DFT results

SiH2(NHtBu)2 adsorbed on dried amorphous SiO2, with strained, exposed Si and 1.4 free OH per nm², coverage 0.69 per nm², intact
functional: r2SCAN+rVV10
remark: one small patch, and a learned potential made the glass; the surface is metastable, as it has a lower form
distortion energy of the surface on adsorption: 1.24 eV
ΔE<sub>def</sub> of the adsorbate: 0.65 eV
interaction energy between the distorted adsorbate and distorted surface: -3.82 eV
nonlocal correlation contribution to the adsorption energy (dispersion): -0.62 eV

acetone adsorbed on bare Si(100), with buckled dimers (p(2×2)), coverage 0.85 per nm², intact
functional: r2SCAN+rVV10
distortion energy of the surface on adsorption: 0.35 eV
ΔE<sub>def</sub> of the adsorbate: 2.79 eV
interaction energy between the distorted adsorbate and distorted surface: -5.40 eV
nonlocal correlation contribution to the adsorption energy (dispersion): -0.25 eV

tBuNH2 adsorbed on fluorinated monoclinic HfO2(-111), with 18.3 F per nm², adsorbed without dissociation, 0.76/nm²
functional: r2SCAN+rVV10
remark: the surface is metastable, as it has a lower form; a bond of the surface opens
distortion energy of the surface on adsorption: 1.00 eV
ΔE<sub>def</sub> of the adsorbate: 0.11 eV
interaction energy between the distorted adsorbate and distorted surface: -2.65 eV
nonlocal correlation contribution to the adsorption energy (dispersion): -0.46 eV

SF<sub>6</sub> on beta-Si<sub>3</sub>N<sub>4</sub> (0001) having 6.0 NH<sub>2</sub>/nm² plus 6.0 NH/nm², adsorbed without dissociation, 0.67/nm²
functional: r2SCAN+rVV10
distortion energy of the surface on adsorption: 0.00 eV
ΔE<sub>def</sub> of the adsorbate: 0.00 eV
interaction energy between the distorted adsorbate and distorted surface: -0.26 eV
nonlocal correlation contribution to the adsorption energy (dispersion): -0.19 eV

clean alpha-phase Al<sub>2</sub>O<sub>3</sub>(0001) substrate after H<sub>2</sub> adsorption, adsorbed without dissociation, 0.73/nm²
functional: r2SCAN+rVV10
distortion energy of the surface on adsorption: 0.03 eV
ΔE<sub>def</sub> of the adsorbate: 0.00 eV
interaction energy between the distorted adsorbate and distorted surface: -0.26 eV
nonlocal correlation contribution to the adsorption energy (dispersion): -0.05 eV
ΔZPE of adsorption: 0.11 eV
maximum adsorbate vibrational wavenumber (harmonic approximation): 4234 1/cm

BMe3 adsorbed on hydroxylated anatase TiO2(001), with 4.7 terminal OH per nm², adsorbed without dissociation, 0.78/nm²
functional: r2SCAN+rVV10
remark: the real surface's reconstruction is left out
distortion energy of the surface on adsorption: 0.19 eV
ΔE<sub>def</sub> of the adsorbate: 0.69 eV
interaction energy between the distorted adsorbate and distorted surface: -1.39 eV
nonlocal correlation contribution to the adsorption energy (dispersion): -0.28 eV

N<sub>2</sub> on H-terminated Si<sub>0.5</sub>Ge<sub>0.5</sub>(100)-(2×1), with one H per dimer atom, adsorbed without dissociation, 0.82/nm²
functional: r2SCAN+rVV10
remark: one random arrangement of the alloy
distortion energy of the surface on adsorption: 0.00 eV
ΔE<sub>def</sub> of the adsorbate: 0.00 eV
interaction energy between the distorted adsorbate and distorted surface: -0.12 eV
nonlocal correlation contribution to the adsorption energy (dispersion): -0.09 eV
ΔZPE of adsorption: 0.02 eV
maximum adsorbate vibrational wavenumber (harmonic approximation): 2421 1/cm

NH<sub>3</sub> on Cl-terminated Ge(111), all top-layer Ge dangling bonds capped by Cl, adsorbed without dissociation, 0.80/nm²
functional: r2SCAN+rVV10
distortion energy of the surface on adsorption: 0.00 eV
ΔE<sub>def</sub> of the adsorbate: 0.00 eV
interaction energy between the distorted adsorbate and distorted surface: -0.14 eV
nonlocal correlation contribution to the adsorption energy (dispersion): -0.07 eV
ΔZPE of adsorption: 0.03 eV
maximum adsorbate vibrational wavenumber (harmonic approximation): 3589 1/cm

MeSH adsorbed on bare W(110), adsorbed without dissociation, 0.88/nm²
functional: r2SCAN+rVV10
remark: at best metastable, as a reacted form is lower in r2SCAN+rVV10
distortion energy of the surface on adsorption: 0.11 eV
ΔE<sub>def</sub> of the adsorbate: 0.02 eV
interaction energy between the distorted adsorbate and distorted surface: -2.02 eV
nonlocal correlation contribution to the adsorption energy (dispersion): -0.34 eV
ΔZPE of adsorption: 0.05 eV
maximum adsorbate vibrational wavenumber (harmonic approximation): 3147 1/cm